| compound | case | functional | remark | result |
|---|---|---|---|---|
| thermal ALD of Ir on Ir(111) from Ir(Me-amd)(CO)2, then H2O | doses: 10 Pa for 2 s then 100 Pa for 10 s, with 5 s purges, Me-amd: N,N'-dimethylacetamidinate | a mean-field microkinetic model on r²SCAN+rVV10//rev-vdW-DF2 (worse than guessing on published processes) | this model missed its lab check; the model has no sink for the precursor's carbon, so any that stays limits growth; unlimited, CVD-like growth from an endless supply of gas, with solid C favoured | net growth per cycle (GPC) of Ir at 200 °C 0.20 atoms/nm²; net growth per cycle (GPC) of Ir at 400 °C 34 atoms/nm² |
| ZrO₂(1̄11) (monoclinic, clean surface) | ordered monolayer of the phosphonic acid C4H11O3P (R-PO(OH)2 → RPO3H* + H*, R = butyl, H* on a surface anion), coverage 2.25 molecules nm⁻², 1 per surface cell | r²SCAN+rVV10 on rev-vdW-DF2 geometries | this kind of calculation missed its lab check; such changes were mostly too negative; protons moved, so the layer isn't quite the equation's product | coating-induced vacuum level shift without band bending -0.98 eV |
| low quartz (silica) | boron on the silicon site, charge +1, spin 1, about C2 symmetry, nucleus: O with 2 Si at 1.60 to 1.62 Å, 3.49 Å from the atom with the most spin, mean of 2 alike | r²SCAN on HSE06 geometries | a lower, rearranged state exists; HSE06, which gave the structure, may spread the hole too far; in a test radical the isotropic part was over 25% off the all-electron value | isotropic part of the ¹⁷O hyperfine tensor -3.61 MHz; oxygen-17 anisotropic hyperfine constant b, defined by A∥ = a + 2b -3.10 MHz |
| the reaction CH3CH2I* → C2H5* + I* on Ru(0001) | - | optB88-vdW//rev-vdW-DF2 | the same calculation in rev-vdW-DF2 missed its lab check; further bonds break past the saddle | E_a from the adsorbed reactant 0.11 eV; transition-state energy relative to the gas-phase reactant -1.28 eV |
| O-deficient site (V_O) with added F close to the a-SiO₂/a-InGaZnO₄ interface | 1.2 Å deep in a-InGaZnO₄, measured from interface 2 | r2SCAN | one site in one model; includes a wider rearrangement of the stack; a lower structure may be missing; not checked against measurements | binding energy (positive if bound) relative to interstitial F 5.1 Å into the amorphous InGaZnO₄, Fermi level at the VBM of amorphous InGaZnO₄ 1.24 eV; E_bind (> 0 if bound) relative to interstitial F 5.1 Å into amorphous InGaZnO₄, E_F at mid-gap (a-InGaZnO₄) 2.27 eV |
| isolated neutral Ga–Nb atom pair | lowest state found, referenced to the free atoms | scalar-relativistic CCSD(T) | not checked against measurements; less sure, as one determinant describes the pair poorly | interaction energy at a separation of 1.5 Å 16.42 eV; interaction energy at a separation of 1.6 Å 10.22 eV; interaction energy at a separation of 1.8 Å 3.476 eV |
| XeF2 adsorbed on fluorinated wurtzite ZnO(10-10), with 11.9 F per nm² | coverage 0.75 per nm², intact | r²SCAN+rVV10 | the surface is metastable, as it has a lower form; at best metastable, as a reacted form is lower in r2SCAN+rVV10 | shortest F_ads–Zn_surf bond distance 2.17 Å; largest-magnitude change in Xe-F bond length on adsorption (signed) 0.098 Å |
| HCOOH precursor or reactant on a fluorinated α-Al₂O₃(0001) surface with 15.3 bridging fluorine atoms per nm² | undissociated, 0.73 molecules/nm² | r²SCAN+rVV10 | - | total Bader charge summed over the adsorbate atoms, net of nuclear charge 0.01 e; vacuum-level change caused by the adsorbate -0.07 eV |
| gas-phase dissociative electron attachment e⁻ + SnMe2(vinyl) → SnMe(vinyl)⁻ + CH3 | - | ωB97M-V//ωB97X-D3(BJ) | not checked against measurements | thermochemical threshold at 0 K 0.73 eV |
| reaction of adsorbed Ti(CH₃)Cl₃ with adsorbed H to form adsorbed TiCl₃ and adsorbed CH₄ on the Si-terminated (111) surface of TiSi₂ in the C54 structure | - | harmonic transition-state theory on rev-vdW-DF2 | this method missed its lab check on barriers | common logarithm of the rate constant of the forward reaction in s⁻¹ per site, at 200 °C and unit coverages 4.2; common logarithm of the rate constant of the forward reaction in s⁻¹ per site, at 300 °C and unit coverages 5.8; common logarithm of the rate constant of the forward reaction in s⁻¹ per site, at 400 °C and unit coverages 6.9; log10 of the reverse rate coefficient in s⁻¹ per surface site at 300 °C, for unit coverages of the reacting species -1.4 |
| gaseous SiF2(NMe2)⁺ | singlet, cation of: (dimethylamido)difluorosilicon | ωB97X-D3(BJ) | - | Hirshfeld charge of the silicon atom 0.90 e; Hirshfeld charge q(F) per atom -0.09 e; partial charge of the N(CH₃)₂ ligand by Hirshfeld partitioning 0.28 e |
| GaN(101̄0)-supported In_3 cluster (bare support) | most favorable stacked or standing-up configuration | r²SCAN+rVV10 | - | minimum In–In distance within the cluster 2.94 Å; shortest distance to a surface N atom 2.24 Å; Q_Bader of the cluster 0.78 e; net spin magnetisation of the cluster by Hirshfeld partitioning 0.6 μB; cluster–support adhesion energy, E_adh (gas-phase cluster fixed in the adsorbed geometry as reference, positive for binding) 3.49 eV |
| 2H-MoS₂ (P63/mmc) substitutionally doped with tantalum to 7.7×10²⁰ cm⁻³ (4.17% of the molybdenum sites) | layered bulk crystal, periodic neutral dopants, pristine r2SCAN+rVV10 cell, no SOC | r²SCAN on r²SCAN+rVV10 geometries | not checked against measurements | Fermi level depth below the valence band maximum (undoped host, rigid-band approximation, same hole concentration) 0.382 eV; DOS at the Fermi level in the rigid-band approximation (undoped host, same hole density) 3.4e+21 per eV per cm³ |
| Al(N(CH3)2)I2 adsorbed on Al-terminated Al3Ti(110) | - | r²SCAN+rVV10//rev-vdW-DF2 | the same calculation in rev-vdW-DF2 missed its lab check on binding energies | adsorption free energy in the harmonic approximation at 200 °C and 10 Pa -1.32 eV; adsorption free energy in the harmonic approximation at 300 °C and 10 Pa -1.02 eV; adsorption free energy in the harmonic approximation at 400 °C and 10 Pa -0.72 eV |
| reaction ScOBr(g) + e⁻ → ScBr⁺(g) + O(g) + 2e⁻ | - | ωB97M-V//ωB97X-D3(BJ) | not checked against measurements; unsure, as CCSD(T) disagrees | thermochemical threshold at 0 K 13.42 eV |
| breakdown of CHCHCHCO already adsorbed on rhodium (211) into CHCHCH* and CO* | - | rev-vdW-DF2 | this method missed its lab check | E_a from the adsorbed reactant 0.58 eV |
| amorphous GaZnO_x (Ga/Zn = 1/1) | Ga atom (neighbours O at 1.81, 1.81, 1.84 and 1.92 Å; nearest metal Zn at 2.90 Å; 3.27 Å from the defect) at an O vacancy (charge +1; the missing O was bonded to 1 Ga and 2 Zn; nearest metals Ga at 1.6 Å, Zn at 1.6 Å, Zn at 2.5 Å, Ga at 3.3 Å and Ga at 3.3 Å) | r2SCAN | a learned potential made the glass; this form is never the stable one in HSE06 | s-channel spin population in the atom's projector augmented-wave sphere 0.002 electrons; l = 1 projected spin population in the atom's PAW augmentation sphere 0.002 electrons; atomic d spin population ρ_d within the PAW radius 0.002 electrons |
| *CH₃C + *O → *CH₂C + *OH on Co(0001) | - | optB88-vdW//rev-vdW-DF2 | not checked against measurements | ΔE_rxn (species adsorbed separately) 0.50 eV |
| amorphous InZnO_x (In/Zn = 1/3) | In atom (neighbours O at 2.08, 2.12, 2.14, 2.19 and 2.28 Å; nearest metal Zn at 3.06 Å; 5.3 Å from the defect) at an O vacancy (charge +1; the missing O was bonded to 2 In and 2 Zn; nearest metals In at 2.0 Å, Zn at 2.4 Å, In at 2.5 Å, Zn at 2.7 Å and Zn at 2.8 Å) | r2SCAN | a learned potential made the glass; it may ionize in a larger cell; this form is never the stable one in HSE06 | s-channel spin population in the atom's projector augmented-wave sphere 0.005 electrons; l = 1 projected spin population in the atom's PAW augmentation sphere 0.002 electrons; atomic d spin population ρ_d within the PAW radius 0.000 electrons |
| amorphous-phase InGaZnO₄ | metal atom (of those within 4 Å) whose 1s level changes most at interstitial H (charge +1) | HSE06 on r²SCAN geometries | such values missed their lab check; a learned potential made the glass; some sites include a lasting rearrangement of the glass | gallium-71 quadrupolar coupling magnitude C_Q averaged across 25 sites where the atom is gallium 18.1 MHz; smallest magnitude of the ⁷¹Ga quadrupole coupling constant C_Q over 25 sites where the metal is Ga 9.4 MHz; largest absolute ⁷¹Ga NQCC (C_Q) across 25 sites where that atom is Ga 31.1 MHz; standard deviation (1σ) of the magnitude of the ⁷¹Ga quadrupolar coupling constant C_Q over 25 sites where that atom is Ga 5.4 MHz; size of the quadrupole coupling C_Q of ⁷¹Ga (mean over the 17 sites where it's bonded to 4 O) 18.2 MHz; size of the quadrupole coupling C_Q of ⁷¹Ga (mean over the 8 sites where it's bonded to 5 O) 17.7 MHz |
| V_O–2H complex near the interface of a-HfO₂ on a-InGaZn₄O₇ | 1.8 Å deep in a-InGaZn₄O₇, measured from interface 1 | HSE06 | one site in one model; a lower structure may be missing; the passivant doesn't stay bonded at the defect; not checked against measurements | binding energy of 2 H atoms relative to separate interstitials 5.8 Å into amorphous InGaZn₄O₇ (positive if bound), Fermi level at the amorphous InGaZn₄O₇ valence-band edge 0.84 eV; binding energy relative to 2 separated H interstitials 5.8 Å deep in amorphous InGaZn₄O₇ (positive for binding), with the Fermi level at the a-InGaZn₄O₇ CBM 0.84 eV |
| bare Mo(110) versus AlN(0001), with NH2 on three in four of the top Al atoms and NH3 on the rest | initial uptake of MoO2Br2 with no inhibitor, precursor at 10 Pa | transition-state theory on optB88-vdW//r²SCAN+rVV10 (no better than guessing on published processes) | r2SCAN+rVV10 missed its lab check on sticking probabilities; first steps on ideal surfaces, not a film's selectivity; this approach missed its lab check on selectivity; uptake on Mo(110) may be too high | log10[uptake rate on Mo(110) / uptake rate on AlN] at 250 °C 3.9; log10[uptake rate on Mo(110) / uptake rate on AlN] at 400 °C 4.1; log10[uptake rate on Mo(110) / uptake rate on AlN] at 550 °C 4.2 |
| bare copper(111) | bis(dimethylamino)dimethylsilane adsorbed, A = 0.88 nm² per cell | transition-state theory on r²SCAN+rVV10 | - | Arrhenius activation energy for molecular desorption (250 °C) 1.07 eV; lg(A/s⁻¹) for desorption of the undissociated molecule, T = 250 °C 19.7; 150 °C rate constant for desorption as the intact molecule, as log10(k/s⁻¹) 6.9; 250 °C rate constant for desorption as the intact molecule, as log10(k/s⁻¹) 9.4; 350 °C rate constant for desorption as the intact molecule, as log10(k/s⁻¹) 11.0; 450 °C rate constant for desorption as the intact molecule, as log10(k/s⁻¹) 12.2 |
| substitutional Cl at the O site in a-InGaZnO with In:Ga:Zn = 2:2:1 | O site with Ga–O = 1.93 Å, In–O = 2.09, 2.15 Å and Zn–O = 2.15 Å before defect formation | r2SCAN | a learned potential made the glass; not checked against measurements; one site in one model; in a larger cell the conduction band may take its electrons; includes a lasting rearrangement of the glass | E_c − ε(+/-) -0.62 eV |